Computed values

1. O-deficient site (V_O) with 2 F added, close to the a-HfO2/a-SiO2 interface, 2.0 angstroms inside the HfO2 (amorphous) from interface 1: hybrid DFT (HSE06) (remark: one site in one model; shallow levels aren't counted) lowest-formation-energy charge state with the Fermi level at the valence band edge of amorphous HfO2 2 e, equilibrium defect charge in the n-type limit, EF = EC of amorphous HfO2 0.00 e